an Y₆CoCu₅(001) slab (Immm, #71) (21.6 Å thick) was studied in DFT (r2SCAN), where its surface energy equals 1.13 J/m2.